At the PBEsol ΔSCF on r2SCAN+rVV10 geometries level, a C atom (in C8H8O2Ru; bonded to 2 H and 2 C; one of 2 alike) of reacted tricarbonyl(1,3-cyclohexadiene)ruthenium (split into C8H8O2Ru (on W) and CO (on W)) on clean W(110) surface (coverage 0.88 per nm²) (remark: not checked against measurements; other products may be lower; a charge-transfer final state, so the main line may lie higher) shows a core-level C 1s binding-energy shift (relative to C bonded to 2 H and 2 C in gaseous Ru(chd)(CO)3, after adding the adsorbate-free surface's work function) of -1.18 eV.
At the HSE06 level, N on O's site with added H near the interface of amorphous Al2O3 on bixbyite In2O3(001) (7.2 Å into the bixbyite In2O3 from interface 1) (remark: one site in one model; the passivant doesn't stay bonded at the defect; this method missed its lab check) shows an isotropic 14N hyperfine splitting constant of the atom bearing the most spin density, in the +4 charge state of 20.3 MHz.
According to r2SCAN+rVV10, the reaction HfCp2Cl2 → Hf(C5H5)2Cl* + Cl* (HfCp2Cl2 = dichlorobis(cyclopentadienyl)hafnium) at a full inhibitor layer of butanethiol (bound by BuSH → C4H9S* + ½ H2; 6.1 per nm²), less one molecule per cell, on clean Cu(111) surface (1.48 nm² cell) (remark: a surface atom is drawn up, over an unknown barrier; an unconfirmed saddle; its electronic state is in doubt; the inhibitors move aside, over an unknown barrier) has a q_Bader of the reacting Cu atom at the transition state of 0.47 e, a q_Bader of the reacting Hf atom at the transition state of 1.94 e and a q_Bader of the reacting Cl atom at the transition state of -0.71 e.
According to HSE06, Cu on Ti's site in anatase TiO2 (space group I41/amd) (charge 0, spin 3/2, about C2v symmetry, nucleus: Cu with 6 O at 1.96 to 2.02 Å, part of the defect and with the most spin) (remark: a lower, rearranged state exists) has an integrated spin magnetization in the atom's Voronoi volume of 1.093 electrons, an integrated s spin density inside the atomic PAW sphere of -0.008 electrons, a p-orbital spin population in the atom's PAW sphere of -0.013 electrons and a d-orbital spin population in the atom's PAW sphere of 1.118 electrons.